With r2SCAN meta-GGA, we obtain for monoclinic MgHg₂PbTe₂S₂ (C2) a G_VRH of 8.61 GPa, a Young's modulus E in the Hill approximation of 23.88 GPa, a largest normal-mode wavenumber at the simulation cell's Brillouin-zone center of 330.3 1/cm, a Poisson's ratio (Voigt–Reuss–Hill average) of 0.386, an isotropic aggregate VP of 2.717 km s⁻¹ and a transverse elastic wave velocity in the polycrystal of 1.170 km s⁻¹.
With MACE-MPA-0 (machine-learned potential), we obtain for monoclinic SrH₄O₂Br₂ (C2/m) (remark: doubtful: it relaxed to a cell whose proportions differ from the given one's by over 8%) a G_VRH of 5.07 GPa, a Young's modulus E in the Hill approximation of 13.84 GPa, a Poisson's ratio (Voigt–Reuss–Hill average) of 0.366, an isotropic aggregate VP of 3.106 km s⁻¹, a transverse elastic wave velocity in the polycrystal of 1.430 km s⁻¹ and a Debye temperature (elastic) of 173.6 K.
Calculations on rhombohedral Sr₂BN₂I (R3̄m) with GGA-PBEsol yield a G_VRH of 16.38 GPa, a Young's modulus E in the Hill approximation of 43.98 GPa, a C11 of 80.71 GPa, a C12 of 36.46 GPa and a C13 of 28.14 GPa.
Calculations on orthorhombic Zn₆Ni₃RhCo₂ (Immm) with MACE-MPA-0 (machine-learned potential) yield a G_VRH of 50.36 GPa, a Young's modulus E in the Hill approximation of 135.7 GPa, a largest normal-mode wavenumber at the simulation cell's Brillouin-zone center of 245.9 1/cm, a formation energy referenced to the Fm3̄m phases of RhNiZn₂ and CoNiZn₂ of 3.488 meV/atom, a Poisson's ratio (Voigt–Reuss–Hill average) of 0.347 and an isotropic aggregate VP of 4.956 km s⁻¹.